r2SCAN+rVV10 predicts that the reaction Si-O + H2O → Si-OH + H-O of one molecule with one Si-O bond in a-Si2N2O (minimum encountered when sampling such bonds) (remark: this method missed its lab check on reaction energies; a learned potential made the glass) has a reaction energy (from the free gas and the empty glass, negative if favourable) of -0.92 eV.
LAK + Boltzmann transport with a constant mean free path gives TaMoN (tantalum molybdenum nitride) (P4/nmm, no. 129) (relaxed using the r2SCAN functional) (remark: not checked against measurements; the lattice has imaginary phonons at 295 K in one or more functionals) a transverse orbital magnetoresistance Δρ/ρ (averaged over three axes, with field times mean free path at 100 T nm) of 1.3 %, a transverse orbital magnetoresistance Δρ/ρ (averaged over three axes, with field times mean free path at 1000 T nm) of 35 %, a longitudinal orbital magnetoresistance Δρ/ρ (averaged over three axes, with field times mean free path at 100 T nm) of 0.57 % and a longitudinal orbital magnetoresistance Δρ/ρ (averaged over three axes, with field times mean free path at 1000 T nm) of 6.0 %.
rev-vdW-DF2//r2SCAN+rVV10 gives the reaction BuCCH → C6H10* (in which the surface's Si-N bond parts; BuCCH = 1-hexyne) on amorphous Si3N4 with 4.3 NH2 and 4.3 NH per nm² (1.16 nm² cell) (remark: not checked against measurements; its edge-sharing tetrahedra may be unusually reactive; one patch of a glass that a learned potential made; the slab has a lower form) a reaction energy (from the separated reactants to the adsorbed products) of -1.66 eV.
B2GP-PLYP-D3(BJ)//ωB97X-D3(BJ) predicts that the electron-induced dipolar dissociation of gaseous GaCl3(CO) into Cl⁻ and GaCl2(CO)⁺ (remark: not checked against measurements) has a thermochemical threshold energy at 0 K of 8.18 eV.
ωB97M-V//ωB97X-D3(BJ) predicts that gaseous GeH2Br2 (name: dibromogermane) has a vertical ionization energy of 10.62 eV.
DFT-r2SCAN gives an intrinsic stacking fault (ISF) on the (111) plane of random zincblende CdTe0.667Se0.333 (no solute enrichment or depletion) an expansion normal to the fault of 0.011 Å.
scalar-relativistic r2SCAN gives a single gas-phase pair of neutral Zn and Rh atoms (minimum-energy electronic state among those found) an energy of the next electron configuration found above the lowest (2.2 Å apart) of 0.38 eV.
transition-state theory on r2SCAN-D4//PBE0-D3(BJ) predicts that the gas-phase reaction GeH3(NiPr2) → GeH2 + HNiPr2 (remark: not checked against measurements) has a log10 of the high-pressure rate constant in s⁻¹ (200 °C) of -8.3, a log10 of the high-pressure rate constant in s⁻¹ (300 °C) of -4.5 and a log10 of the high-pressure rate constant in s⁻¹ (400 °C) of -1.9.
ωB97M-V//r2SCAN+rVV10 predicts that the reaction ZrCl3* + F* + HCl(g) → ZrCl4* + HF(g) at a top Zr atom (originally bonded to already come out onto the surface, 6.4 Å from its site, and has 6 F) on fluorinated (-111)-oriented slab of monoclinic ZrO2 with 18.0 × 10¹⁴ fluorine atoms per cm² (rebuilt surface structure, A_cell = 1.33 nm²) (remark: not checked against measurements; a state may be metastable; the surface has many rebuilt forms, and lower ones may exist; the surface is metastable, as it has a lower form) has a reaction energy of the ligand's uptake of 0.48 eV.
r2SCAN on r2SCAN+rVV10 geometries gives a surface Al atom (bonded to H and 6 Al; 0.4 Å above the adsorbate-free surface's top heavy atom) beside reacted HBr (split into Br (on Al) and H (on Al)) on bare Al(111) (coverage 0.91 per nm²) (remark: other products may be lower) a Bader charge of Al (ground state) of 0.89 e and a Bader charge of Al (with the core hole, counting its charge) of -0.46 e.
r2SCAN ΔSCF on r2SCAN+rVV10 geometries gives a Mo atom (in C12H31MoN4; bonded to 4 N, and to O of the surface) of the adsorbed product of the step O-H* + Mo(NtBu)2(NMe2)2 → O-Mo(NtBu)(NHtBu)(NMe2)2* on α-cristobalite SiO2(101) with 4.9 single silanols per nm² (coverage 0.61 per nm²) (remark: its lab check passed, but had no case like this; its calibration, in a metal, may not carry over; the product may have lower forms; functionals disagree widely; less sure for a transition metal in a compound) a core-level Mo 3d5/2 binding energy (from the vacuum level of the adsorbate-free surface, calibrated to one measured line) of 236.36 eV.
r2SCAN+rVV10 predicts that the reaction Si-N + NH3 → Si-NH2 + H-N of one molecule with one Si-N bond in amorphous Si4O5N2 (at one 1.76 Å bond picked as typical, with the attacked Si bonded to 3 O and 1 N, and the leaving N to 3 Si at angles of 111° and 119° to the bond) (remark: barely checked against measurements; a learned potential made the glass; probably about 0.2 eV too low, to judge by coupled cluster on molecules; a higher saddle may lie on the way) has a transition-state energy (relative to the free gas and the empty glass) of 2.49 eV and an activation barrier (from the molecule's lowest state beside the bond) of 2.58 eV.
r2SCAN+rVV10 gives monoclinic P21/c Hf0.5Zr0.5O2 with 6.25% cation-site La doping and 1.56% of O sites vacant for charge compensation (polar-phase (111) in-plane lattice, ε∥ = 0%, this phase in its lowest-energy epitaxial orientation, single quasirandom Hf15Zr15La2O63 supercell) (remark: the monoclinic phase is strongly distorted) a mean Born effective charge of La of 4.34 e, a mean Born effective charge of Hf of 5.19 e, a mean Born effective charge of Zr of 5.25 e and a mean Born effective charge of O of -2.62 e.
ωB97M-V/SMD//B3LYP-D4 predicts that hydrolysis of the Si–N bond in the silicon nitride cluster model SiF3-N(SiH3)2 by water in aqueous solution (associative route in pure H₂O, 3 explicit waters in addition to the reactants) (remark: this method missed its lab check; ωB97M-V's Si-N barriers are far below those from measured etch rates) has a Gibbs energy barrier at 25 °C (largest rise from the reactants or any minimum reached first) of 31.1 kJ/mol and a log10 of the Eyring rate per bond in s⁻¹ (25 °C, in pure water) of 7.3.
DFT-r2SCAN gives an O atom (bonded to 1 In and 3 Zn; 3.91 Å from the defect) at an O vacancy (charge 0; the missing O was bonded to 1 In, 1 Ga and 2 Zn; nearest metals In at 1.5 Å, Ga at 1.8 Å, Zn at 1.8 Å, Zn at 2.8 Å and Ga at 3.7 Å) in amorphous In-Ga-Zn oxide (In:Ga:Zn = 2:1:1) (remark: not checked against measurements; a learned potential made the glass; with the core hole its sign may differ) an initial-state O 1s binding-energy shift (relative to its element's mean in the defect-free film) of 0.13 eV and an initial-state O 1s binding-energy shift (relative to the same atom without the defect) of -0.04 eV.
optB86b-vdW gives a vertical heterostructure of one SnSe2 monolayer on one polar α-In2Se3-type Ga2Se3 monolayer (1×1/1×1 interface, polar sheet strained to commensurability, its P toward SnSe2, contact on its CN = 4 side) (remark: not checked against measurements; rough, as the gap is nearly or fully closed) a valence band offset (SnSe2's edge minus the polar layer's) of -0.714 eV, a valence band edge of SnSe2 relative to the vacuum below the polar layer of -6.915 eV, a conduction band offset (SnSe2's edge minus the polar layer's) of -1.178 eV and a conduction band edge of SnSe2 relative to the vacuum below the polar layer of -6.191 eV.
r2SCAN+rVV10 gives wurtzite-type ZnO with sodium substituted on 4.17% and gallium on 4.17% of the cation sites (no applied stress, one SQS realization with cell contents Zn44Na2Ga2O48) a volume per cation site of 23.60 Å³, a c/a ratio of 1.609 and a mean internal parameter u of 0.3803.
rev-vdW-DF2//r2SCAN+rVV10 gives the reaction Pd(acac)* + Cl* → Pd vacancy + PdCl(acac)(g) at a top Pd atom (originally bonded to 4 Cl) on α-PdCl2(110) (1.55 nm² cell) (remark: not checked against measurements; a state may be metastable) a desorption energy of the etch product of 3.09 eV.
DFT-HSE06 gives the O-site N dopant in a-InGaZnO4 (original site bonds O–Ga 1.86 Å, O–Zn 1.97 Å, O–In 2.21 Å, EF = E_CBM, chemical potentials from ½N2 and ½O2) (remark: a learned potential made the glass; not checked against measurements, and a related check on crystals missed; one site in one model) a formation energy (charge +1) of 5.21 eV and a formation energy (charge -1) of 3.80 eV.
ωB97M-V//r2SCAN+rVV10 predicts that the reaction Al* + 3 F* + 2 SiH4(g) → Al vacancy + AlH2F(g) + 2 SiH3F(g) at a top Al atom (originally bonded to 2 O and 2 F) on a-Al2O3 with 7.2 F/nm² (1.11 nm² supercell) (remark: r2SCAN+rVV10 missed its lab check on which materials etch; one patch of a glass that a learned potential made; the surface is metastable, as it has a lower form) has an overall reaction energy per atom removed of 4.21 eV.
r2SCAN+rVV10 predicts that w-Al0.67Sc0.33N:Ga with Ga at 8.33% of cation sites ((0001) film, -3% epitaxial strain, one Al28Sc16Ga4N48 SQS supercell, single-domain state) has a clamped-ion piezoelectric constant e33 of -0.76 C/m², an internal-strain part of the piezoelectric constant e33 of 2.18 C/m² and a clamped-ion elastic constant C33 of 410 GPa.
r2SCAN+rVV10 gives adsorbed SiH2Cl2 on the Si0.5Ge0.5(100)-2×1 surface with singly H-terminated dimers (one H per dimer atom) (molecular adsorbate, areal density 0.82 nm⁻²) (remark: one random arrangement of the alloy) a net Bader charge on the adsorbate of -0.02 e and a vacuum level shift on adsorption of 0.23 eV.
DFT-PBEsol gives O_i in the Ru(0001)-electrode/amorphous SiO2/Ru(0001)-electrode stack with 1.1 nm⁻² of excess O (1.1 Å from the outermost electrode layer at interface 2, areal density 10.5×10¹³ cm⁻²) (remark: one site in one model; not checked against measurements) a formation energy at the electrode's Fermi level (against O2 molecules) of -3.09 eV.
DFT-r2SCAN predicts that an O vacancy with added Cl near the interface of orthorhombic Hf0.5Zr0.5O2(100) on amorphous SiO2 (offset 0.3 Å from interface no. 1 toward the interior of the orthorhombic Hf0.5Zr0.5O2) (remark: one site in one model; includes a wider rearrangement of the stack; not checked against measurements) has a binding energy (positive if bound) relative to a free Cl atom (Fermi level at the CBM of orthorhombic Hf0.5Zr0.5O2) of 2.88 eV.
r2SCAN on r2SCAN+rVV10 geometries gives Zr in place of Ti at the 180° domain wall on (100) in tetragonal PbTiO3 (with a and b clamped to SrTiO3, charge 0, defect at (0.5, 0.5, 0.5) of the non-polar parent's cell, one defect per 65 Å² of wall, wall moving held flat) (remark: not checked against measurements) a barrier for the wall to step through the defect (easier direction) of 0.234 eV, a barrier for the wall to step through the defect (harder direction) of 0.234 eV, a highest overall climb for the wall to pass the defect (easier direction) of 0.408 eV, a highest overall climb for the wall to pass the defect (harder direction) of 0.409 eV and a barrier for the same area of wall without the defect of 0.331 eV.
r2SCAN-D4//ωB97X-D3(BJ) (ωB97X-V for some structures) predicts that the reactant complex of the gas-phase oxidative addition MoCp(CO)(NO) + H2O → MoHCp(OH)(CO)(NO) (calculated as a singlet) (remark: not checked against measurements) has an enthalpy at 298 K relative to the separated reactants of -96.4 kJ/mol.
BEEF-vdW on rescaled rev-vdW-DF2 geometries gives the Al/Ni-terminated (110) face of NiAl with one zinc atom substituted at a top-layer aluminum site (remark: the same calculation in rev-vdW-DF2 missed its lab check on pure metals) a substitution energy (Zn taken from solid Zn, Al returned to solid Al) of 0.57 eV and a segregation energy (from the like site 4.2 Å deep, negative if this site is favored) of -0.22 eV.
DFT-r2SCAN predicts that an O atom (bonded to 3 In and 1 Zn at 2.10 to 2.25 Å) in amorphous In-Ga-Zn-O (In:Ga:Zn = 10:1:1) (quenched sample no. 3, free of defects) (remark: such values missed their lab check; a learned potential made the glass) has a quadrupole coupling C_Q of ¹⁷O of 2.71 MHz and a field-gradient asymmetry η of 0.88.
HSE06 (relaxed in HSE06) gives interstitial molecular O2 in amorphous In-Ga-Zn-O with In:Ga:Zn of 1:1:2 (at the edge of a void, where it stays an S = 1 O2 molecule at net charge 0, neither O attached to a metal atom) (remark: a learned potential made the glass; not checked against measurements, and a related check on crystals missed; one site in one model; includes a lasting rearrangement of the glass) a transition level below conduction band (0/-2) of 0.88 eV and a transition level below conduction band (-1/-2) of 1.07 eV.
r2SCAN + Boltzmann transport with a constant mean free path predicts that Ta3Ru5B2 (tantalum ruthenium boride) (P4/mbm, no. 127) (relaxed using the r2SCAN functional) (remark: not checked against measurements) has a transverse orbital magnetoresistance Δρ/ρ (averaged over three axes, with field times mean free path at 100 T nm) of 0.21 %, a transverse orbital magnetoresistance Δρ/ρ (averaged over three axes, with field times mean free path at 1000 T nm) of 13 %, a longitudinal orbital magnetoresistance Δρ/ρ (averaged over three axes, with field times mean free path at 100 T nm) of 0.32 % and a longitudinal orbital magnetoresistance Δρ/ρ (averaged over three axes, with field times mean free path at 1000 T nm) of 26 %.
DFT-r2SCAN predicts that a Zn atom (bonded to 5 O at 1.95 to 2.22 Å) in amorphous In-Ga-Zn oxide (In:Ga:Zn = 3:1:2) (defect-free, quenched sample 6) (remark: such values missed their lab check; a learned potential made the glass) has a quadrupole coupling C_Q of ⁶⁷Zn of -16.2 MHz and a field-gradient asymmetry η of 0.27.
DD-PBE0 on HSE06 geometries predicts that Cd on Si's site in diamond cubic Si (Fd-3m) (charge +1, spin 3/2, about Td symmetry, nucleus: Cd with 4 Si at 2.58 Å, part of the defect and with the most spin) has a net spin on the atom (in its Voronoi cell) of 0.319 electrons.